Calculated properties

At the r2SCAN+rVV10 with HSE06 band edges level, F-43m AlSb(111)B on F-43m InP(111)A, fit 3 shows a band offset VBM(AlSb) − VBM(InP) of 0.749 eV and a band offset CBM(AlSb) − CBM(InP) of 0.922 eV.
At the r2SCAN+rVV10 level, LuTaO₄(010) with a CoGa(110) overlayer shows a shortest film–substrate distance of 2.16 angstrom and an interfacial dipole shift of 0.656 eV.
According to r2SCAN+rVV10, GaPO₄(0001) with a FeNi₃(111) overlayer has a shortest film–substrate distance of 1.92 angstrom and an interfacial dipole shift of -1.06 eV.
According to r2SCAN+rVV10, V(110)/ML ZrS₂ (remark: the sheet didn't stay whole) has an unrelaxed separation energy per unit area of 3.55 J/m2, a sheet-to-surface distance of 1.78 angstrom, a contact work function of 4.96 eV and an E_vac(with sheet) − E_vac(without sheet) of 0.104 eV.